First-principles data

Fe incorporated on the vanadium sublattice (site 4 of 4) in V₁₅Ru in Pm3̄m (1 in 30) was studied in r²SCAN, where its cell parameter a equals 5.940 Å, its mean dopant–neighbour distance over the 8 closest atoms equals 2.530 Å and its lattice volume change on a per-atom basis equals -0.997 %.